When Zn3Ta(0001) in P63/mmc (15.5 Å film) is calculated with PBEsol, the specific surface energy is 2.02 J/m².
We ran r2SCAN on AgNa2PO4(100) in I-42m (7.2 Å film) and found that its specific surface energy is 0.96 J/m².